Computed values

Compound  Theory  Valence offset (film less substrate) [eV]  Conduction offset (film less substrate) [eV]
monoclinic HfSe3(10-1)/tetragonal CuInSe2(101) heterostructure, fit 2  r2SCAN+rVV10 with HSE06 band edges  0.279  0.364